- SrGeO3 in Pm-3m: r²SCAN donor level depth E$_{C}$ − E$_{D}$ (hydrogenic model) 7.14 meV, orbit radius of a donor electron in the hydrogenic model 49.8 Å, static relative permittivity ε$_{r}$ screening a point charge 20.4